DFT results

ScAl3N4 (space group Cm), at 300 K / r²SCAN / 50% thermal conductivity accumulation frequency: 143 cm-1 / 90% thermal conductivity accumulation frequency: 337 cm-1
La2SrTe4 (space group I-42d, no. 122), at 300 K / r2SCAN+rVV10 / 50% thermal conductivity accumulation frequency: 42 cm-1 / 90% thermal conductivity accumulation frequency: 108 cm-1
ZnMg2S3 (space group Cc, no. 9), at 300 K / r²SCAN / 50% thermal conductivity accumulation frequency: 53 cm-1 / 90% thermal conductivity accumulation frequency: 134 cm-1
CrAlMgS4 (space group Imma, no. 74), at 300 K / r²SCAN / 50% thermal conductivity accumulation frequency: 67 cm-1 / 90% thermal conductivity accumulation frequency: 197 cm-1